When a kink in a step parallel to the [1-10] direction on the (110) facet of cubic rhodium metal [Fm-3m] (unreconstructed, from the vicinal (10 11 -2) surface with kinks 10.7 Å apart and terraces 9.9 Å wide) is calculated with GGA-PBEsol, the lowering of the kink energy by relaxation is 22 meV and the number of missing neighbours per kink (within 3.20 Å, beyond the straight step's) is 1.